Simulation summary

[rev-vdW-DF2] the reaction Ru(chd)* → Ru* + chd* on Ru(10-15), chd: 1,3-cyclohexadiene (remark: this method missed its lab check): activation barrier from the adsorbed reactant = 0.58 eV